HISS predicts that a S-on-O substitution in ordered Hf0.5Zr0.5O2 (Pc, monoclinic) (O site, CN = 1 Hf + 2 Zr, ⟨d⟩ = 2.11 Å, M = 0 μB (q = 0) and 1 μB (q = -1), metastable geometry for q = 0) (remark: the host also self-traps holes; such values missed their lab check) has an emission FWHM at 0 K for hole capture in charge state -1 of 0.54 eV. rev-vdW-DF2 gives the band of the symmetric Mo-O stretch of O bonded to two Hf and Mo (one mode per cell) at the reacting site after the step O-H* + O-MoO2Cl* → (O)2MoO2* + HCl (earlier: MoO2Cl2 binds at O-H and loses Cl as HCl) on hydroxylated monoclinic HfO2(001), with 7.6 bridging OH per nm² (1.1 nm² cell) (remark: such values missed their lab check in r2SCAN+rVV10; the product may have lower forms) a vibrational frequency in the harmonic approximation of 680 cm⁻¹.